molybdenum disilicide, (3 3 -2) surface plane, C11b-type, unreconstructed (110) vicinal, second most stable edge termination (PBEsol, chemical potentials at midpoint), lowest-coordinated atom Si (CN = 5), stoichiometric step
functional: PBEsol
remark: not checked against measurements
work function: 4.41 eV

titanium nitride(153) (Fm-3m, #225), unreconstructed, vicinal to Ti-terminated (111), lowest-energy step-edge termination (PBEsol, midway chemical potentials), least-coordinated atom Ti with 3 neighbours, 1 excess N atom per period relative to bulk and terraces
functional: LDA on rescaled PBEsol geometries
remark: not checked against measurements
work function: 3.48 eV
experiment: TiN (Fm-3m): work function = 3.74 eV (approximate value)

Co (P63/mmc), (10-12) surface, unreconstructed, terrace ending in a close pair of planes, vicinal to (10-11), second lowest-energy edge termination in PBEsol, whose least coordinated atom is Co with 7 neighbours
functional: LDA on rescaled PBEsol geometries
remark: not checked against measurements
work function: 4.93 eV
experiment: Co (phase not stated): work function = 5 eV (typical literature value)

tantalum nitride(100) (Fm-3m, #225), 15.4 Å thick slab, stepped cut, 3.11 × 6.22 Å surface cell
functional: r2SCAN
remark: in r2SCAN the structure is unstable, or nearly so, even before it's strained; may depend on the slab's thickness; r2SCAN probably overstates the clean faces' magnetism; the clean faces are a reconstruction, which may need heat to form; the slab has begun to turn into another phase
work function (the lower of its 2 distinct values): 2.76 eV
work function (the higher of its 2 distinct values): 5.25 eV